Simulation summary

PBE predicts that the (10-10) facet of MoN (molybdenum nitride) (P6_3/mmc) (12.4 Å thick layer) has a WF of 4.77 eV. Experimentally, MoN (phase not stated) has a work function of 5.33 eV (capacitor top electrode material).

r2SCAN gives a (111) film of CoSi2 (cobalt silicide) (~9 Å thick, outermost Si replaced by Ta) a WF of 3.64 eV.

r2SCAN gives a sheet of BN (Fmm2) (3 layers) an IP of 5.93 eV.

WC predicts that a (111) film of SrH2 (strontium hydride) (~10 Å thick, outermost H replaced by Cl) has an IP of 6.23 eV.